Ge–H bond breaking by F⁻ attack on Ge(SiH₃)₂(OH)-H in water (cluster model for SiGe), 3 additional explicit water molecules, 1 M etchant, associative mechanism
functional: B3LYP-D4/C-PCM
remark: this method missed its lab check; ωB97M-V's barriers for Ge and SiGe are far above those from measured etch rates
Gibbs energy rise at 25 °C (between the two points that set ωB97M-V's barrier): 144.7 kJ/mol

aqueous cleavage of the Si-O bond of Si((CH2)3NH2)(OH)2-OSiH3 (a cluster model of a low-k film or a silane's monolayer) by F⁻, 3 additional explicit water molecules, 1 M etchant, associative mechanism
functional: B3LYP-D4/C-PCM
remark: this method missed its lab check
Gibbs energy rise at 25 °C (between the two points that set ωB97M-V's barrier): 93.2 kJ/mol